First-principles data

| Formula | Space group | Case | expt. | Method | Remark | Electron effective mass [m_e] |
|---|---|---|---|---|---|---|
| HgZn₃Te₄ | Amm2 | -3% uniaxial strain along [010] | - | DFT-PBEsol | - | 0.05 |
| GeSc2Se2Te2 | I-4m2 | - | - | DFT-r2SCAN | - | 0.50 |
| WMo₃Te₈ | Imm2 | - | - | rev-vdW-DF2 | doubtful | 0.48 |
| tristrontium tungstate | R-3 | - | - | DFT-r2SCAN | - | 1.36 |
| Ga₃AlO₆ | Cm | +3% uniaxial strain along [001] | - | DFT-PBE | - | 0.27 |
| Hf₂TiSnO₈ | Immm | +0.75% uniaxial strain along [010] | - | DFT-PBEsol | - | 0.73 |
| MgSnO₂ | P4mm | at 2 GPa | - | DFT (LDA) | - | 0.47 |
| P-gold(I) bromide | - | +2.4% biaxial strain in the (001) plane | - | DFT (LDA) | - | 0.90 |
| gallium phosphide | R-3m | - | GaP (F-43m): electron mass 0.25 m_e (n-type, cyclotron mass, B along [100], pulsed-field cyclotron resonance) | DFT-PBE | - | 0.28 |
| Ga₆Al₂P₇As | P3m1 | - | - | rSCAN | - | 0.30 |
| HZO | P-4m2 | - | - | PW91 | - | 0.89 |
| Li₂TaNbO₆ | R-3 | +0.5% uniaxial strain along [11-20] | - | revPBE | doubtful | 0.62 |